Crystal	Symmetry	System	Functional	Remark	Result
monoclinic Ta2FeS6	No. 8	at 600 kelvin	r2SCAN+rVV10	-	κph 10 W/mK; monoisotopic lattice thermal conductivity 11 W/mK; phonon thermal conductivity κph in grains of size 100 nm 5.6 W/mK; lattice thermal diffusivity (D_lat) 4.8 mm²/s; ρc_v 2.17 MJ/(m³ K); Cv-weighted anharmonic phonon linewidth as % of frequency 1.2
tetragonal NiMg2F6	No. 136	at 300 kelvin	r2SCAN+U	-	phonon thermal conductivity along the a axis 13 W/mK; κ_lat (b axis) 13 W/mK; κL along c 17 W/mK
cubic Ni2CsF6	No. 227	at 300 kelvin	r2SCAN+U	metallic, and in good metals electrons carry most of the heat; the lattice part leaves out scattering by electrons, so may be too high	κph 2.0 W/mK; monoisotopic lattice thermal conductivity 2.0 W/mK; phonon thermal conductivity κph in grains of size 100 nm 1.9 W/mK; lattice thermal diffusivity (D_lat) 0.82 mm²/s; ρc_v 2.47 MJ/(m³ K); Cv-weighted anharmonic phonon linewidth as % of frequency 4.1
tetragonal BaLi2SiS4	No. 121	at 300 kelvin	DFT-r2SCAN	-	κph 3.2 W/mK; monoisotopic lattice thermal conductivity 3.2 W/mK; phonon thermal conductivity κph in grains of size 100 nm 2.1 W/mK; lattice thermal diffusivity (D_lat) 1.9 mm²/s; ρc_v 1.64 MJ/(m³ K); Cv-weighted anharmonic phonon linewidth as % of frequency 2.6
orthorhombic ErAsTe	No. 62	at 300 kelvin	DFT-r2SCAN	-	κph 4.3 W/mK; monoisotopic lattice thermal conductivity 4.4 W/mK; phonon thermal conductivity κph in grains of size 100 nm 3.0 W/mK; lattice thermal diffusivity (D_lat) 2.6 mm²/s; ρc_v 1.63 MJ/(m³ K); Cv-weighted anharmonic phonon linewidth as % of frequency 0.90
monoclinic W2InCuO8	No. 15	at 300 kelvin	DFT-r2SCAN	-	phonon thermal conductivity along the a axis 2.7 W/mK; κ_lat (b axis) 2.3 W/mK; κL along c 4.9 W/mK
monoclinic In3AsS3	No. 8	at 300 kelvin	r2SCAN+rVV10	-	κph 2.5 W/mK; monoisotopic lattice thermal conductivity 2.5 W/mK; phonon thermal conductivity κph in grains of size 100 nm 1.7 W/mK; lattice thermal diffusivity (D_lat) 1.8 mm²/s; ρc_v 1.40 MJ/(m³ K); Cv-weighted anharmonic phonon linewidth as % of frequency 2.6
hexagonal Nb3S4	No. 176	at 600 kelvin	DFT-r2SCAN	metallic, and in good metals electrons carry most of the heat; by r2SCAN, their part is 1.9 W/(m K) at 300 K; the lattice part leaves out scattering by electrons, so may be too high	κph 3.9 W/mK; monoisotopic lattice thermal conductivity 3.9 W/mK; phonon thermal conductivity κph in grains of size 100 nm 3.1 W/mK; lattice thermal diffusivity (D_lat) 1.9 mm²/s; ρc_v 2.05 MJ/(m³ K); Cv-weighted anharmonic phonon linewidth as % of frequency 1.6
orthorhombic NiLiAsO4	No. 62	at 300 kelvin	r2SCAN+U	-	κph 4.6 W/mK; monoisotopic lattice thermal conductivity 4.7 W/mK; phonon thermal conductivity κph in grains of size 100 nm 3.4 W/mK; lattice thermal diffusivity (D_lat) 1.6 mm²/s; ρc_v 2.89 MJ/(m³ K); Cv-weighted anharmonic phonon linewidth as % of frequency 4.5
CrV(PO4)2F2	P-1	at 300 K	r2SCAN+U	-	phonon thermal conductivity along the a axis 9.8 W/mK; κ_lat (b axis) 7.8 W/mK; κL along c 11 W/mK
rhombohedral SrMnB2O6	No. 148	at 600 kelvin	r2SCAN+U	-	κph 4.6 W/mK; monoisotopic lattice thermal conductivity 4.6 W/mK; phonon thermal conductivity κph in grains of size 100 nm 3.6 W/mK; lattice thermal diffusivity (D_lat) 1.4 mm²/s; ρc_v 3.23 MJ/(m³ K); Cv-weighted anharmonic phonon linewidth as % of frequency 2.6
rhombohedral Lu4Sr3O9	No. 146	at 600 kelvin	DFT-r2SCAN	-	phonon thermal conductivity along the a axis 2.2 W/mK; κ_lat (b axis) 2.2 W/mK; κL along c 2.3 W/mK
cubic perovskite RuBaO3	No. 221	at 300 kelvin	DFT-r2SCAN	metallic, and in good metals electrons carry most of the heat; the lattice part leaves out scattering by electrons, so may be too high	κph 7.5 W/mK; monoisotopic lattice thermal conductivity 7.6 W/mK; phonon thermal conductivity κph in grains of size 100 nm 5.5 W/mK; lattice thermal diffusivity (D_lat) 2.8 mm²/s; ρc_v 2.70 MJ/(m³ K); Cv-weighted anharmonic phonon linewidth as % of frequency 2.8
orthorhombic Gd2OSe2	No. 62	at 300 kelvin	DFT-r2SCAN	-	κph 2.9 W/mK; monoisotopic lattice thermal conductivity 2.9 W/mK; phonon thermal conductivity κph in grains of size 100 nm 2.1 W/mK; lattice thermal diffusivity (D_lat) 1.7 mm²/s; ρc_v 1.68 MJ/(m³ K); Cv-weighted anharmonic phonon linewidth as % of frequency 1.5
rhombohedral NdRbO2	No. 166	at 300 kelvin	DFT-r2SCAN	-	κph 5.6 W/mK; monoisotopic lattice thermal conductivity 5.7 W/mK; phonon thermal conductivity κph in grains of size 100 nm 4.4 W/mK; lattice thermal diffusivity (D_lat) 2.9 mm²/s; ρc_v 1.96 MJ/(m³ K); Cv-weighted anharmonic phonon linewidth as % of frequency 2.5
orthorhombic VSr2O4Cl	No. 57	at 600 kelvin	DFT-r2SCAN	-	κph 1.3 W/mK; monoisotopic lattice thermal conductivity 1.3 W/mK; phonon thermal conductivity κph in grains of size 100 nm 1.2 W/mK; lattice thermal diffusivity (D_lat) 0.58 mm²/s; ρc_v 2.18 MJ/(m³ K); Cv-weighted anharmonic phonon linewidth as % of frequency 5.6
LiRaYS3	Cmcm	at 600 K	DFT-r2SCAN	-	κph 1.4 W/mK; monoisotopic lattice thermal conductivity 1.4 W/mK; phonon thermal conductivity κph in grains of size 100 nm 1.1 W/mK; lattice thermal diffusivity (D_lat) 0.84 mm²/s; ρc_v 1.64 MJ/(m³ K); Cv-weighted anharmonic phonon linewidth as % of frequency 4.3
rhombohedral K3B6O10Br	No. 160	at 600 kelvin	DFT-r2SCAN	-	phonon thermal conductivity along the a axis 1.6 W/mK; κ_lat (b axis) 1.6 W/mK; κL along c 1.4 W/mK
orthorhombic MoNiO4	No. 63	at 300 kelvin	r2SCAN+U	-	phonon thermal conductivity along the a axis 11 W/mK; κ_lat (b axis) 9.3 W/mK; κL along c 8.6 W/mK
tetragonal PdY2BaO5	No. 127	at 300 kelvin	DFT-r2SCAN	-	phonon thermal conductivity along the a axis 2.9 W/mK; κ_lat (b axis) 2.9 W/mK; κL along c 3.9 W/mK
trigonal Sc2Te3	No. 163	at 600 kelvin	r2SCAN+rVV10	-	κph 1.7 W/mK; monoisotopic lattice thermal conductivity 1.7 W/mK; phonon thermal conductivity κph in grains of size 100 nm 1.3 W/mK; lattice thermal diffusivity (D_lat) 1.2 mm²/s; ρc_v 1.37 MJ/(m³ K); Cv-weighted anharmonic phonon linewidth as % of frequency 3.6
monoclinic Mg2Si2As3P	No. 5	at 300 kelvin	DFT-r2SCAN	-	κph 18 W/mK; monoisotopic lattice thermal conductivity 18 W/mK; phonon thermal conductivity κph in grains of size 100 nm 6.9 W/mK; lattice thermal diffusivity (D_lat) 11 mm²/s; ρc_v 1.59 MJ/(m³ K); Cv-weighted anharmonic phonon linewidth as % of frequency 0.63
tetragonal BeCd3Te4	No. 121	at 300 kelvin	r2SCAN+rVV10	-	κph 4.1 W/mK; monoisotopic lattice thermal conductivity 4.2 W/mK; phonon thermal conductivity κph in grains of size 100 nm 2.0 W/mK; lattice thermal diffusivity (D_lat) 3.3 mm²/s; ρc_v 1.26 MJ/(m³ K); Cv-weighted anharmonic phonon linewidth as % of frequency 1.2
monoclinic BiYO3	No. 15	at 600 kelvin	DFT-r2SCAN	-	κph 1.3 W/mK; monoisotopic lattice thermal conductivity 1.3 W/mK; phonon thermal conductivity κph in grains of size 100 nm 1.2 W/mK; lattice thermal diffusivity (D_lat) 0.55 mm²/s; ρc_v 2.41 MJ/(m³ K); Cv-weighted anharmonic phonon linewidth as % of frequency 5.9